With HSE06-D3(BJ)//r2SCAN+rVV10, we obtain for the reaction H2S(g) → SH* + H* (dissociative adsorption; SH goes to the Ga atom and H to the As atom) at two bonded surface atoms (bare Ga and bare As) on adsorbate-free GaAs(110) (1.35 nm² cell) (remark: r2SCAN+rVV10 missed its lab check on barriers) a transition-state energy relative to the adsorbed state of 1.05 eV, a transition state energy with respect to the isolated reactants of 0.09 eV and a reverse activation barrier E<sub>a</sub>(rev) of 1.14 eV. With rev-vdW-DF2//r2SCAN+rVV10, we obtain for the reaction I* + H* → HI(g) (recombinative desorption) at an adatom and the nearest rest atom (Ge-I and Sn-H) on otherwise clean adatom-terminated Ge(111)(2×2) (1.66 nm² cell) (remark: r2SCAN+rVV10 missed its lab check on barriers; the saddle may be that of another motion) an activation energy barrier (E<sub>a</sub>) of 0.74 eV, a reverse reaction barrier relative to the adsorbed product state of 0.05 eV and an overall activation energy, largest rise from any state to a later one, with desorption included of 1.01 eV. Calculations on the etch step (*Si)2SiCl2 → the surface without it + SiCl2(g) (SiCl2 leaving; once the site has reacted with 1 HCl) on Si<sub>0.5</sub>Ge<sub>0.5</sub>(100)(2×1) with two Cl per dimer (one on each atom) (at the Si that starts bonded to Cl at 2.06, Cl at 2.07, Si at 2.36 and Si at 2.38 Å, whose 2.36 Å bond breaks, whose 2.38 Å bond breaks, 1.22 nm² cell) with RPBE//r2SCAN+rVV10 (remark: r2SCAN+rVV10 missed its lab check on barriers; a lower path may exist; includes the strain of a crowded layer; one random arrangement of the alloy; other bonds change too) yield an activation energy barrier of 1.71 eV, an activation energy of the reverse reaction starting from the adsorbed products of 0.19 eV and an overall activation energy (maximum energy rise from any state to any later state, desorption included) of 1.71 eV. Calculations on the reaction N-H* + W(NtBu)2(NMe2)2 → N-W(NtBu)(NHtBu)(NMe2)2* (addition across a double bond) on β-Si<sub>3</sub>N<sub>4</sub>(0001) with NH<sub>2</sub> at 6.0 × 10¹⁴ cm⁻² and NH at 6.0 × 10¹⁴ cm⁻² (1.50 nm² cell) with HSE06-D3(BJ)//r2SCAN+rVV10 with a ωB97M-V cluster correction (remark: not checked against measurements) yield a transition-state energy above the adsorbed reactants of 1.99 eV, an E<sub>TS</sub> relative to the separated reactants of 1.09 eV, a reverse activation barrier E<sub>a</sub>,r of 1.15 eV and an overall energy barrier (largest rise from any state to a subsequent one) of 1.99 eV. Calculations on the reaction O-Zr(NEtMe)3* + H → O-Zr(NEtMe)2(NMeCHMe)* + H2 (hydrogen abstraction by a radical; following O-H* + Zr(NEtMe)4 → O-Zr(NEtMe)3* + HNEtMe; the grafted Zr is bonded to one O and one OH of the surface) on α-cristobalite SiO<sub>2</sub>(101) with a single-silanol density of 4.9 nm⁻² (1.63 nm² cell) with rev-vdW-DF2//r2SCAN+rVV10 (remark: not checked against measurements; the saddle may be that of another motion) yield a transition-state energy above the adsorbed reactants of 0.05 eV, an E<sub>TS</sub> relative to the separated reactants of -0.13 eV, a reverse barrier height measured from the adsorbed product state of 0.86 eV and an overall activation energy (maximum energy increase from any state to any later state, including desorption) of 0.05 eV. With rev-vdW-DF2//r2SCAN+rVV10, we obtain for the reaction GeCl3* → GeCl2* + Cl* (decomposition of an adsorbed fragment; the group's Cl moves to a surface Ge atom that is two bonds from its site, and its Ge atom bonds to a surface Ge atom that is two bonds from its site) at the two atoms of one dimer (Ge-GeCl3 and Ge-Cl) on otherwise clean germanium (001)-(2×1) surface (2.56 nm² cell) (remark: r2SCAN+rVV10 missed its lab check on barriers; a higher saddle may lie on the way; a state with two lone dangling bonds may have a lower, spin-polarized form; other bonds change too) an activation energy barrier (E<sub>a</sub>) of 0.67 eV and a reverse activation barrier E<sub>a</sub>(rev) of 0.50 eV. With r2SCAN+rVV10, we obtain for the etch step SOCl2(g) → Cl (on 1 Hf) + SOCl (on 1 Hf and 1 O), with the surface's O-Hf formed, and Hf-O parted (SOCl2 breaking its S-Cl bond) on clean amorphous HfO<sub>2</sub> surface (1.19 nm² cell) (remark: not checked against measurements; one patch of a glass that a learned potential made) a ΔE‡ relative to the adsorbed state of 0.32 eV, a TS energy relative to separated reactants of -1.08 eV and a barrier height for the reverse reaction of 1.80 eV. With r2SCAN on r2SCAN+rVV10 geometries, we obtain for the reaction Zr-O + H2 → Zr-H + H-O of one molecule with one Zr-O bond in a-Zr<sub>2</sub>Al<sub>2</sub>O<sub>7</sub> (at one 2.21 Å bond picked as typical, with the attacked Zr bonded to 7 O, and the leaving O to 2 Al and 1 Zr at angles of 97° and 139° to the bond) (remark: barely checked against measurements; a learned potential made the glass; probably about 0.2 eV too low, to judge by coupled cluster on molecules; the search is unsure in glasses with a metal; includes the molecule's move from another atom, where it may react more easily; the attacked bond doesn't fully break; a higher saddle may lie on the way) an activation energy E<sub>a</sub> from the lowest-energy pre-reaction state at the bond of 1.32 eV.